r²SCAN on HSE06 geometries predicts that Li on C's site in C [Fd-3m] (charge -1, spin 1, about Cs symmetry, nucleus: C with 4 C at 1.49 to 1.55 Å, 1.49 Å from the atom with the most spin, mean of 2 alike) (remark: in a test radical the isotropic part was over 25% off the all-electron value) has a ¹³C isotropic hyperfine parameter a_iso of -7.05 MHz and a ¹³C anisotropic hyperfine parameter b (A∥ = a + 2b) of 1.01 MHz.